[r²SCAN+U] KPbCr2F9 (Pnma): electron mass (along b) = 3.5 m_e, electron mass (along a) = 4.9 m_e, electron mass (along c) = 5.2 m_e
[r²SCAN] Na3LiHf2Se6 (C2/m): electron mass (along b) = 0.51 m_e, electron mass (at 13° from [101]) = 0.59 m_e, electron mass (at 10° from [10−1]) = 1.4 m_e
[r²SCAN+rVV10] Tl5BiSe4 (C2/m): electron mass (at 10° from the normal to the bc plane) = 0.18 m_e, electron mass (along b) = 0.24 m_e, electron mass (at 10° from c) = 0.41 m_e
[r²SCAN+U+rVV10] chromium(II) iodide (C2/m): electron mass (along b) = 0.63 m_e, electron mass (normal to the ab plane) = 10 m_e, electron mass (along a) = 27 m_e
[r²SCAN+rVV10] barium trisulfide (P21212): electron mass (along b) = 0.23 m_e, electron mass (along c) = 0.58 m_e, electron mass (along a) = 2.2 m_e
[r²SCAN] CaSiN2 (Cmce): electron mass (along c) = 1.1 m_e, electron mass (along b) = 1.3 m_e, electron mass (along a) = 2.3 m_e
[r²SCAN] LiBiCdF6 (P-31c): electron mass (in the ab plane) = 0.70 m_e, electron mass (along c) = 0.90 m_e
[r²SCAN] CaPuO2(SeO3)2 (P-1): electron mass (at 19° from b) = 16 m_e, electron mass (at 9° from [111]) = 42 m_e
[r²SCAN] YP5O14 (Pnma): electron mass (along b) = 0.52 m_e, electron mass (along c) = 0.58 m_e, electron mass (along a) = 0.60 m_e
[r²SCAN] CmAsO4 (I41/a): electron mass (in the ab plane) = 0.53 m_e, electron mass (along c) = 0.51 m_e
[r²SCAN+rVV10] Sr2CdAsP (Cmc21): electron mass (along b) = 0.17 m_e, electron mass (along c) = 0.17 m_e, electron mass (along a) = 0.22 m_e
[r²SCAN] Ra2In2O5 (Ima2): electron mass (along a) = 0.21 m_e, electron mass (along b) = 0.24 m_e, electron mass (along c) = 0.25 m_e
[r²SCAN+rVV10] CsKMg2As2 (P4mm): electron mass (in the ab plane) = 0.19 m_e, electron mass (along c) = 0.22 m_e
[r²SCAN+U] BaMn(SeO4)2 (R-3): electron mass (in the ab plane) = 0.50 m_e, electron mass (along c) = 0.60 m_e
[r²SCAN+rVV10] AlPS4 (P222): electron mass (along a) = 1.2 m_e, electron mass (along b) = 3.4 m_e, electron mass (along c) = 5.2 m_e
[r²SCAN+rVV10] C14H14N4S2 (P21/c): electron mass (along b) = 1.5 m_e, electron mass (at 12° from the normal to the bc plane) = 1.5 m_e, electron mass (at 12° from c) = 2.5 m_e
[r²SCAN+rVV10] BaPb4Cl10 (R-3m): electron mass (in the ab plane) = 0.60 m_e, electron mass (along c) = 16 m_e
[r²SCAN+rVV10] (NH4)2S2O5 (Pnma): electron mass (along b) = 2.6 m_e, electron mass (along a) = 3.3 m_e, electron mass (along c) = 13 m_e
[r²SCAN+rVV10] RbK2YCl6 (R3): electron mass (in the ab plane) = 12 m_e, electron mass (along c) = 12 m_e
[r²SCAN+rVV10] Ba2HgAsP (Cmc21): electron mass (along b) = 0.15 m_e, electron mass (along c) = 0.23 m_e, electron mass (along a) = 0.25 m_e
[r²SCAN+U+rVV10] Ba2MnBr6 (P21/c): electron mass (along b) = 1.5 m_e, electron mass (at 3° from a) = 3.1 m_e, electron mass (at 3° from the normal to the ab plane) = 5.9 m_e
[r²SCAN+U+rVV10] Rb2VCl3F (Immm): electron mass (along b) = 0.50 m_e, electron mass (along c) = 35 m_e, electron mass (along a) = 47 m_e
[r²SCAN+rVV10] Ca2SbF (Cmce): electron mass (along c) = 0.52 m_e, electron mass (along a) = 1.1 m_e, electron mass (along b) = 8.6 m_e
[r²SCAN] Sr4Ce3NpN8 (R-3m): electron mass (in the ab plane) = 3.7 m_e, electron mass (along c) = 3.7 m_e